Simulation summary

Calculations on Y4Pa3As7 (I4/mmm) with r2SCAN yield a bulk modulus of 94 GPa. With G0W0 with spin-orbit coupling, we obtain for Cd8Sb2Te5 (C2/c) a computed VBM–CBM gap of 0.79 eV. With r2SCAN, we obtain for C11b NbSi2 (I4/mmm) a theoretical density of 5.63 g/cm³, a signed distance to the hull of all other phases (positive above) of 116 meV/atom, a crystal binding energy relative to isolated atoms of 5.68 eV per atom and a density of states at the Fermi level of 0.28 per eV per atom. In the lab, NbSi2 (P6222) shows a density of 5.7 g/cm³ (X-ray). With HSE06, we obtain for Y2Al2C3 (C2/m) a computed minimum direct band gap of 0.87 eV and a computed band gap with SOC of 0.23 eV.